First-principles data

Crystal & Space group & System & Theory & Remark & Result \\
\hline
SnMg5K2O8 & R-3m, #166 & - & r²SCAN+rVV10 & - & atomic volume 11.2 Å³/atom \\
Ga2MgSeS3 & Pnma, #62 & - & HSE06+D3 & - & net magnetic moment μ 0.00 μ_B/atom \\
arsenopyrite-type OsAsS & - & - & r²SCAN & - & bulk elastic modulus 184 GPa \\
ZnMn2N & Cmcm, #63 & - & r²SCAN & - & mass per unit volume 6.69 g cm⁻³; energy relative to the most stable decomposition products 16 meV per atom; atomisation energy per atom 3.57 eV/atom; electronic density of states at the Fermi level N(E_F) 0.30 per eV per atom \\
Ta4Nb3Te14 & P3 & - & r²SCAN+rVV10 & - & mass per unit volume 8.00 g cm⁻³; energy relative to the most stable decomposition products 23 meV per atom; atomisation energy per atom 4.69 eV/atom; electronic density of states at the Fermi level N(E_F) 0.32 per eV per atom \\
Ir2ThAs & Cmcm, #63 & (010)-oriented surface & r²SCAN & on the Th side of (010), C next to Th, H to Ir & energy of dissociatively adsorbed CH4 with adjacent fragments, using the r²SCAN functional -0.18 eV \\
CaAl & Pnma & - & r²SCAN & - & mass per unit volume 1.95 g cm⁻³; energy relative to the most stable decomposition products 40 meV per atom; atomisation energy per atom 3.10 eV/atom; electronic density of states at the Fermi level N(E_F) 0.59 per eV per atom \\
Sn4MoBa12P11 & P1, #1 & - & r²SCAN+rVV10 & - & mass per unit volume 4.82 g cm⁻³; energy relative to the most stable decomposition products 159 meV per atom; atomisation energy per atom 4.00 eV/atom \\